First-principles data

r2SCAN+rVV10 gives a-Si0.58Al0.42OxNy (N/(N+O) = 0.47) (remark: a learned potential made the glass) a high-frequency dielectric constant of 3.29 and a total static dielectric constant of 8.69. r2SCAN+rVV10 predicts that a-Ge42S58 (remark: a learned potential made the glass) has a high-frequency dielectric constant of 6.60 and a total static dielectric constant of 12.7. r2SCAN+rVV10 gives a-Al2O3-HfO2-Sc2O3 (38.8 mol% Al2O3 and 16.3 mol% Sc2O3, balance HfO2) (remark: a learned potential made the glass) a high-frequency dielectric constant of 3.59 and a total static dielectric constant of 14.5. r2SCAN+rVV10 gives a-Zn0.62In0.38O1.19 (remark: a learned potential made the glass) a high-frequency dielectric constant of 4.49 and a total static dielectric constant of 13.4. r2SCAN+rVV10 predicts that amorphous La62Hf38 oxynitride with 10% N (remark: a learned potential made the glass) has a high-frequency dielectric constant of 4.57 and a total static dielectric constant of 26.5. r2SCAN+rVV10 gives a-As27Se50Si23 (remark: a learned potential made the glass) a high-frequency dielectric constant of 6.05 and a total static dielectric constant of 7.91. r2SCAN+rVV10 gives a-Sn0.8Zr0.14Ge0.06O2 (remark: a learned potential made the glass) a high-frequency dielectric constant of 4.33 and a total static dielectric constant of 16.6. r2SCAN+rVV10 predicts that a-SiO2-Na2O-ZrO2-TiO2 (14.9 mol% Na2O, 13.8 mol% ZrO2 and 10.3 mol% TiO2, balance SiO2) (remark: a learned potential made the glass) has a high-frequency dielectric constant of 2.66 and a total static dielectric constant of 7.74.